First-principles data

Task: estimate the harmonic transition-state theory on RPBE//rev-vdW-DF2 result for the reaction Ru(acac)2(CO)2* → Ru(CH3C(O)CC(CH3)O)(acac)(CO)2* + H* on Al-terminated RuAl(100) precovered with 1.9 acac per nm² (1.61 nm² cell, acac: acetylacetonate) (remark: an adsorbed state may be short-lived; may be too fast, as any rise to the separated fragments isn't counted).
Answer: base-10 logarithm of the forward reaction rate constant in s⁻¹ at 200 °C 5.8, base-10 logarithm of the forward reaction rate constant in s⁻¹ at 300 °C 6.9 and base-10 logarithm of the forward reaction rate constant in s⁻¹ at 400 °C 7.8

Q: What does HSE06-D3(BJ)//r²SCAN+rVV10 give for the etch step (*Si)2(*SiH)Si• + SF4(g) → (*Si)2(*SiH)SiF + SF3(g) (the dangling bond taking F from SF4) on silicon (100) surface in the 2×1 reconstruction with one hydrogen atom at each end of every dimer (1.18 nm² supercell) (remark: not checked against measurements)?
A: The reactant adsorption energy (negative if bound) is -0.47 eV.

Task: estimate the RPBE result for HBr on clean IrO2(110) (coverage 0.83 per nm², reacted: split into Br (on Ir) and H (on O), 1 Br-H bond opened) (remark: the same calculation in r2SCAN+rVV10 missed its lab check; the thin slab distorts).
Answer: E_ads for reactive adsorption from the gas phase (negative if exothermic) -2.24 eV

Task: estimate the harmonic transition-state theory on RPBE//rev-vdW-DF2 result for the reaction cyclo[CH2CHCHCHCHCH]* → C6H6* + H* on Si/Ti-terminated C54-TiSi2(131) (axes a < b < c).
Answer: base-10 logarithm of the forward reaction rate constant in s⁻¹ at 200 °C 7.7, base-10 logarithm of the forward reaction rate constant in s⁻¹ at 300 °C 8.8, base-10 logarithm of the forward reaction rate constant in s⁻¹ at 400 °C 9.5 and log10 of the reverse reaction rate per site in s⁻¹ at unit coverages and 300 °C 3.4

Q: What does r²SCAN+rVV10 give for Ca-site-substituted CaTiO3 in the perovskite structure (1 Pb per 8 f.u.) (σ = 0, SG Pm, apc ≤ bpc ≤ cpc) (remark: this method missed its lab check; the perovskite cell's tilts and polarity may come from its cation order; the cell is polar, so this may be a frozen ferroelectric's response)?
A: The soft-mode frequency (E ∥ a) is 75 cm-1, the soft-mode frequency along the b axis is 83 cm-1, the wavenumber of the soft transverse optical phonon polarised along c is 109 cm-1, the ratio of the soft-mode dielectric strength to the ionic permittivity along a is 0.65, the soft-mode share of the b-axis lattice permittivity is 0.31 and the c-axis soft-mode contribution normalized to the c-axis ionic dielectric constant is 0.42.

Task: estimate the hybrid DFT (HSE06) result for Se on Ge's site in free-standing monolayer GeSe (puckered) (remark: the same atoms are lower as another defect; a charge is only barely stable; such values missed their lab check).
Answer: (0/-) thermodynamic transition level above the valence band edge 0.99 eV, (0/-) thermodynamic transition level below the conduction band edge 0.92 eV and absolute (0/-1) transition level (vacuum level = 0) -4.12 eV

Q: What does ωB97M-V/SMD//B3LYP-D4 give for the aqueous-phase water attack that cleaves the Si-C bond of a low-k carbon-doped oxide model (the Si(CH3)(OH)2-CH3 cluster) (dissociative (D) path, 3 added explicit waters, pure H2O) (remark: this method missed its lab check)?
A: The relative Gibbs energy of the pre-reactive complex (25 °C, separated reactants as zero) is 12.0 kJ mol⁻¹, the Gibbs energy of the first transition state relative to the separated reactants (Si-C breaks and 3 H transfers, 25 °C) is 202.9 kJ/mol, the free energy of the bond-cleaved intermediate (no replacement group bound) with respect to the isolated reactants at 25 °C is 112.5 kJ mol⁻¹ and the ΔGPC relative to isolated reactants (T = 25 °C) is -81.7 kJ mol⁻¹.

Task: estimate the RPBE on r²SCAN geometries result for molybdenum incorporated on the tantalum sublattice (MoTa) in Ta4N5 (tantalum nitride) in I4/m, tetragonal (remark: not checked against measurements).
Answer: Mo impurity formation energy, referenced to bulk Mo and bulk Ta 1.67 eV

Q: What does G0W0@r²SCAN + r²SCAN relaxation energies give for erbium incorporated on the zinc sublattice (ErZn) in ordered ZnSe0.25S0.75 in P-43m, cubic (atomically ordered alloy) (remark: a charge may not be stable; the host's gap may be too narrow; the carriers may be the host's own; not converged with the cell's size; not checked against measurements; 4f levels left out)?
A: The (+/-) thermodynamic transition level above the valence band edge is 3.28 eV.

Task: estimate the r²SCAN+rVV10 result for oxygen incorporated on the tellurium sublattice (OTe) in BiSbTe3 in P2/m, monoclinic (ordered-alloy host, defect on the 2n Wyckoff position with 1 Sb and 2 Bi neighbours (mean distance 3.04 Å)).
Answer: Bader charge of the O atom in charge state 0 -1.21 e

Task: estimate the HSE06 at r²SCAN's lattice result for an oxygen–oxygen defect pair (O(i)–O(i)) in alpha-Al2O3 (charge +2, C1 symmetry, local vibrational mode: the highest of 2, mainly a stretch of O-O) (remark: its lab check passed, but had no case like this).
Answer: harmonic vibrational frequency 1311 cm-1

Q: What does DFT (PBEsol) give for Sc/W co-doped orthorhombic Pbcn HfO2 with 6.25% Sc and 3.12% W on the cation sites (no applied stress, one SQS realization with cell contents Hf29Sc2WO64) (remark: not checked against measurements)?
A: The pseudocubic short-axis length is 4.892 Å, the pseudocubic lattice parameter bpc, with apc ≤ bpc ≤ cpc is 5.196 Å and the length of the longest pseudocubic cell edge is 5.715 Å.

Task: estimate the B3LYP-D4/C-PCM result for the aqueous cleavage of the Ge-O bond of Ge(OH)3-OGe(OH)3 (a cluster model of GeO2) by HF (1 further explicit water, etchant at 1 mol/L, associative path) (remark: this method missed its lab check).
Answer: Gibbs energy change at 25 °C on going from the structure at the foot of the ωB97M-V barrier to the one at its top 39.8 kJ mol⁻¹

Task: estimate the rev-vdW-DF2 result for NiCl2* dissociation into NiCl* and Cl* on Si-terminated NiSi2(111) with 7.8 preadsorbed H atoms per nm² (1.15 nm² surface supercell) (remark: this method puts whole depositions too far uphill; the layer rearranges into a higher form than its reference, and a lower one may exist; it may split as it lands; an adsorbed state may be short-lived).
Answer: ΔEr (each adsorbed species calculated separately) -0.36 eV

Q: What does PBE0-D3(BJ) on r²SCAN+rVV10 geometries give for the reaction Si-N + HBr → Si-Br + H-N of one molecule with one Si-N bond in amorphous Si4O5N2 (at one 1.73 Å bond picked as typical, with the attacked Si bonded to 3 O and 1 N, and the leaving N to 3 Si at angles of 111° and 117° to the bond) (remark: a learned potential made the glass)?
A: The calculated Γ-point band gap of the cell before the molecule is introduced is 6.73 eV and the calculated cell bandgap at the Γ point with the molecule adjacent, prior to reaction is 6.73 eV.

Task: estimate the LAK ΔSCF on r²SCAN geometries result for a metal with a share of the trapped electrons at an O vacancy holding one H (charge -1; with two electrons trapped on metals) in a-InGaZnO (In:Ga:Zn = 1:3:6) (remark: not checked against measurements; a learned potential made the glass; without the cell's charged background, about 0.2 eV higher per unit of positive charge; some sites may ionize in a larger cell; some sites aren't minima in HSE06; some sites include a lasting rearrangement of the glass; most sites are probably less stable than at charge +1).
Answer: average Ga 2p chemical shift at 23 gallium sites from the mean gallium binding energy in the defect-free film -0.59 eV, lowest Ga 2p binding energy shift among 23 Ga sites with respect to the Ga average in the defect-free film -1.08 eV and Ga 2p BE shift vs. the defect-free film's Ga mean (highest of 23 sites occupied by Ga) -0.16 eV